[r2SCAN meta-GGA] grain-boundary diffusion of Al vacancies along the Σ3 (112)[1-10] symmetric tilt boundary of CsCl-type IrAl (remark: not checked against measurements): defect segregation energy with respect to bulk IrAl (negative = bound) = 0.37 eV